* bare NiAl(110), reaction Hf(NMe2)4 → Hf(NMe2)3* + NMe2* (Hf(NMe2)4 = tetrakis(dimethylamido)hafnium) at a full inhibitor layer of butanethiol (bound by BuSH → C4H9S* + ½ H2; 6.5 per nm²), less one molecule per cell,, 0.92 nm² cell, gas at 10 Pa: transition-state theory on optB88-vdW//r²SCAN+rVV10 (remark: not checked against measurements; a lower path may exist; a product has no bond to the surface, and might desorb; a surface atom is drawn up, over an unknown barrier; an inhibitor lifts off the surface, over an unknown barrier; an unconfirmed saddle; includes a rearrangement of the surface; the inhibitors move aside, over an unknown barrier; the product can fall back, so it assumes a further step that takes 1 s; the reference layer relaxed to a lower form; with estimated vibrations) log10(r_net / s⁻¹) per site at 150 °C, competing reactions neglected -30.2, log10(r_net / s⁻¹) per site at 250 °C, competing reactions neglected -28.2, log10(r_net / s⁻¹) per site at 350 °C, competing reactions neglected -26.8
* clean Cu(111), reaction AlEt3 → C6H14Al* + H* (by C-H scission; AlEt3 = triethylaluminium) at a full inhibitor layer of aniline (bound by aniline → C6H6N* + ½ H2; 5.4 per nm²), 1.48 nm² surface unit cell, gas-phase pressure of 10 Pa: transition-state theory on r²SCAN+rVV10 (remark: not checked against measurements; from a constrained structure, not a true saddle; with estimated vibrations) Arrhenius activation energy for reaction from the adsorbed state (250 °C) 3.99 eV, log10 of the attempt frequency for reaction from the adsorbed state in s⁻¹ at 250 °C 12.5, common logarithm of the forward reaction rate coefficient (per second, from the adsorbed state) at 250 °C -25.9, decadic logarithm of the reaction probability per incident molecule at 250 °C -39.3
* a-SiO2 with an OH site density of 4.1 sites/nm², reaction O-[C3H9Si]* + Al(iBu)3 → O-Al(iBu)2* + [C3H9Si]iBu (Al(iBu)3 = triisobutylaluminium) at a full inhibitor layer of (dimethylamino)trimethylsilane (bound by SiMe3(NMe2) + H* → SiC3H9* + C2H7N; 2.8 per nm²), less one molecule per cell,, slab cell with a surface area of 1.45 nm²: optB88-vdW//r²SCAN+rVV10 (remark: not checked against measurements; includes a rearrangement of the surface; one patch of a glass that a learned potential made; the slab has a lower form) reaction energy from the separated reactants to the adsorbed products -1.18 eV, overall energy change of reaction from isolated reactants to isolated products -1.03 eV
* a-HfO2 with an OH site density of 6.7 sites/nm², trimethylindium adsorbed on a full inhibitor layer of butanethiol (bound by BuSH + OH* → C4H9S* + H2O; 3.3 per nm²), slab cell with a surface area of 1.19 nm²: r²SCAN+rVV10 (remark: one patch of a glass that a learned potential made) d_min(In_molecule–S_inhibitor) 2.71 Å, z(In, precursor) − z(top heavy atom, undisturbed layer) -1.6 Å, net Bader charge on the adsorbed molecule -0.10 e
* GaN(0001) with θ(OH) = 0.75 and θ(H2O) = 0.25 per top-layer Ga atom, tetrakis(dimethylamido)hafnium adsorbed, 1.05 nm² surface unit cell, gas-phase pressure of 10 Pa: transition-state theory on optB88-vdW//r²SCAN+rVV10 (remark: not checked against measurements; a lower, reacted state exists; the polar slab has an unscreened field; the slab has a lower form) log10 of the equilibrium site occupancy (fraction of sites) by the intact molecule at 250 °C, neglecting reactions -8.3
* clean Pt(111), reaction [C4H10O3P]* + Ru(tmm)(CO)3 → [C4H10O3P]Ru(tmm)(CO)2* + CO (Ru(tmm)(CO)3 = tricarbonyl(trimethylenemethane)ruthenium) at a full inhibitor layer of butylphosphonic acid (bound by BuPO3H2 → PC4H10O3* + ½ H2; 4.8 per nm²), 1.67 nm² surface unit cell, gas-phase pressure of 10 Pa: transition-state theory on optB88-vdW//r²SCAN+rVV10 (remark: not checked against measurements; an unconfirmed saddle; with estimated vibrations) Arrhenius activation energy for reaction from the adsorbed state (250 °C) 1.51 eV, common logarithm of the forward reaction rate coefficient (per second, from the adsorbed state) at 250 °C -2.8, base-10 logarithm of the reverse rate coefficient in s⁻¹ at 250 °C 11.1, decadic logarithm of the reaction probability per incident molecule at 250 °C -17.0
* Ru(0001) with a (2×2) overlayer of 0.25 ML O in hcp hollow sites, reaction MoCl5 → MoCl4* + Cl* at a full inhibitor layer of aniline (bound by aniline → C6H6N* + ½ H2; 4.0 per nm²), slab cell with a surface area of 1.76 nm²: rev-vdW-DF2//r²SCAN+rVV10 (remark: not checked against measurements) reaction energy from the separated reactants to the adsorbed products -0.78 eV
* clean Mo(110), reaction CoCp(CO)2 → Co(C5H5)(CO)* + CO* (CoCp(CO)2 = dicarbonyl(cyclopentadienyl)cobalt), slab cell with a surface area of 1.12 nm²: optB88-vdW//r²SCAN+rVV10 (remark: not checked against measurements) ΔE, separated reactants → adsorbed products, annealed surface -4.34 eV
* bare cubic TaN(100), distorted, reaction HfCp2Cl2 → Hf(C5H5)2Cl* + Cl* (HfCp2Cl2 = dichlorobis(cyclopentadienyl)hafnium), slab cell with a surface area of 1.54 nm²: optB88-vdW//r²SCAN+rVV10 (remark: not checked against measurements; a structure isn't fully relaxed; its electronic state is in doubt; the ideal slab's distortion is peculiar to this cell) reaction energy from the separated reactants to the adsorbed products -2.57 eV
* hydroxylated monoclinic ZrO2(-111) with 4.5 bridging OH nm⁻², reaction O-H* + Zr(NMe2)4 → O-Zr(NMe2)3* + HNMe2 (Zr(NMe2)4 = tetrakis(dimethylamido)zirconium) at a full inhibitor layer of butanethiol (bound by BuSH + OH* → C4H9S* + H2O; 3.0 per nm²), 1.33 nm² surface unit cell, gas-phase pressure of 10 Pa: transition-state theory on rev-vdW-DF2//r²SCAN+rVV10 (remark: not checked against measurements; an unconfirmed saddle; other bonds change too; the true top may be higher; with estimated vibrations) common logarithm of the forward reaction rate coefficient (per second, from the adsorbed state) at 250 °C 12.8, decadic logarithm of the reaction probability per incident molecule at 250 °C -8.1
* Si(100)-(2×1), with one H on each dimer atom, reaction Si-H* + MoO2(acac)2 → Si-MoO2(acac)* + Hacac (MoO2(acac)2 = bis(acetylacetonato)dioxomolybdenum), 2.36 nm² cell, gas at 10 Pa: transition-state theory on r²SCAN+rVV10 (remark: this method missed its lab check on sticking probabilities; with estimated vibrations) log10 of the attempt frequency for reaction from the adsorbed state in s⁻¹ at 250 °C 11.5, common logarithm of the forward reaction rate coefficient (per second, from the adsorbed state) at 250 °C -8.3
* Mo native oxide, modeled as a-MoO3 with 4.1 OH/nm², bis(ethylcyclopentadienyl)ruthenium adsorbed on a full inhibitor layer of 3-hexyne (bound by hexyne + H* → C6H11*; 2.7 per nm²), less one molecule per cell,, slab cell with a surface area of 1.46 nm²: optB88-vdW//r²SCAN+rVV10 (remark: not checked against measurements; one patch of a glass that a learned potential made) energy change on adsorption of the intact molecule (negative if bound) -1.10 eV
* disordered RuO2 layer on Ru(0001), with 3.8 OH per nm² (a model of ruthenium's native oxide), reaction C3H9Si* + H2O → C3H10OSi + H* at a full inhibitor layer of (dimethylamino)trimethylsilane (bound by SiMe3(NMe2) + H* → SiC3H9* + C2H7N; 2.5 per nm²), slab cell with a surface area of 1.57 nm²: r²SCAN+rVV10 (remark: one patch of a glass that a learned potential made) transition-state Bader charge of the reacting Si atom 3.00 e, transition-state Bader charge of the reacting H atom 0.63 e
* clean TiN(100), H2 adsorbed on a full inhibitor layer of methanesulfonic acid (bound by MeSO3H → CH3SO3* + ½ H2; 5.6 per nm²), slab cell with a surface area of 1.78 nm²: transition-state theory on r²SCAN+rVV10 (remark: this method missed its lab check on layers' densities and losses) log10 of the prefactor of molecular desorption in s⁻¹ at 250 °C 12.5, base-10 logarithm of the rate constant for desorption of the intact molecule in s⁻¹ at 250 °C 12.9, base-10 logarithm of the rate constant for desorption of the intact molecule in s⁻¹ at 350 °C 12.8, base-10 logarithm of the rate constant for desorption of the intact molecule in s⁻¹ at 450 °C 12.8
* amorphous TiO2 with adsorbed O-Ru(EtCp)* (OH density 4.1 per nm²) from the reaction of Ru(EtCp)(NC4H4) with O-H* that releases pyrrole (C4H4NH), reaction Ru(EtCp)* + H2 → RuH(EtCp)* + H* (with that H on an atom that held the fragment), slab cell with a surface area of 1.46 nm²: rev-vdW-DF2//r²SCAN+rVV10 (remark: not checked against measurements; one patch of a glass that a learned potential made) activation barrier from the adsorbed state 1.23 eV, ΔE‡ relative to the separated reactants 1.04 eV
* clean Ir(111), reaction Ru(tmm)(CO)3 → C7H5O3Ru* + H* (by C-H scission; Ru(tmm)(CO)3 = tricarbonyl(trimethylenemethane)ruthenium) at a full inhibitor layer of aniline (bound by aniline → aniline*; 1.3 per nm²), slab cell with a surface area of 1.59 nm²: r²SCAN+rVV10 (remark: other bonds change too) transition-state Bader charge of the reacting Ir atom 0.04 e, transition-state Bader charge of the reacting C atom -0.22 e, transition-state Bader charge of the reacting H atom 0.01 e